Computed values

* orthorhombic Mg3(BO3)2 (Pnnm), O_i, optimal growth conditions for forming the defect: r2SCAN with HSE06 band edges formation energy with Fermi level at valence band top (charge +1) 2.12 eV, formation energy with Fermi level at valence band top (charge 0) 3.27 eV, formation energy with Fermi level at valence band top (charge -1) 6.97 eV, formation energy with Fermi level at valence band top (charge -2) 10.25 eV
* hexagonal ordered W0.5Mo0.5Se2 (P-6m2), V_Mo, optimal growth conditions for forming the defect: r2SCAN+rVV10 with HSE06 band edges formation energy with Fermi level at valence band top (charge +2) 4.08 eV, formation energy with Fermi level at valence band top (charge +1) 3.61 eV, formation energy with Fermi level at valence band top (charge 0) 3.65 eV, formation energy with Fermi level at valence band top (charge -1) 4.06 eV, formation energy with Fermi level at valence band top (charge -2) 5.06 eV, formation energy with Fermi level at valence band top (charge -3) 6.52 eV
* tetragonal CaMg3SiN4 (I41/a), V_Si, optimal growth conditions for forming the defect: r2SCAN with HSE06 band edges (remark: further charges may be stable) formation energy with Fermi level at valence band top (charge +4) 1.68 eV, formation energy with Fermi level at valence band top (charge +3) 2.32 eV, formation energy with Fermi level at valence band top (charge +2) 3.15 eV, formation energy with Fermi level at valence band top (charge +1) 4.56 eV, formation energy with Fermi level at valence band top (charge 0) 6.78 eV, formation energy with Fermi level at valence band top (charge -1) 8.69 eV
* triclinic Sr2BiV3O11 (P-1), Sr_Bi, optimal growth conditions for forming the defect: r2SCAN with HSE06 band edges formation energy with Fermi level at valence band top (charge -1) 2.50 eV